{"formula": "Ga3AlAs4", "sg": "P3m1", "xc": "HSE06@PBE", "calculated band gap E_g [eV]": 1.37, "observed": "Ga0.75Al0.25As (alloy, F-43m): band gap = 1.81 eV (film, 300 K, direct, reflectivity)"}
{"formula": "SnSi5C2Ge4", "sg": "Cm", "xc": "rSCAN", "calculated band gap E_g [eV]": 0.00}